Computed values

## WC in P-6m2, Re migration by the vacancy mechanism, on W's site, paired with a vacancy of W
r2SCAN results
remark: not checked against measurements
Eb(solute–vacancy), with Eb > 0 for attraction: 0.12 eV